PBEsol ΔSCF on HSE06 geometries predicts that a C atom (bonded to 1 F at 1.43 Å and 3 Si at 1.89 to 1.91 Å; bonded to the added F; 0.7 Å into the 4H-SiC from the interface at the C face (000-1) of 4H-SiC) at a C dangling bond (backed by three Si) with added F (charge 0; at the interface at the C face (000-1) of 4H-SiC) in a stack of SiO2 on the polar faces of 4H-SiC (model 3) (remark: atoms' shifts narrowly missed their lab check; one small model of the interface) has a C 1s XPS peak shift toward higher binding energy relative to the mean line inside defect-free 4H-SiC of 2.07 eV, a C 1s initial-state shift with respect to the average binding energy in the interior of the 4H-SiC without the defect of 1.72 eV and a core-hole relaxation contribution to the C 1s chemical shift vs. the defect-free 4H-SiC interior average of 0.35 eV.